DFT results

| formula | symmetry | functional | result |
|---|---|---|---|
| TlIn2PaSe4 | P2/m | r²SCAN+rVV10 | unscreened plasma frequency 1.97 eV; Fermi velocity v_F (rms) 3.33 ×10⁵ m/s; λ × ρ_0 45.0 ×10⁻¹⁶ Ω m²; lowest Drude plasma frequency 1.25 eV; maximum plasma frequency 2.57 eV; product of bulk resistivity and mean free path (ρ_0λ) along the optimal axis 26.1 ×10⁻¹⁶ Ω m² |
| Hf4Zn2In5 | P2/m | DFT-r2SCAN | unscreened Drude plasma energy 2.49 eV; minimum unscreened plasma energy over polarizations 1.81 eV; lowest bulk plasmon energy 14.02 eV; solar absorptance of an opaque sample 45 %; luminous transmittance T_lum for a 10 nm thin film 19 %; spectral width of the hyperbolic regime 0.00 eV |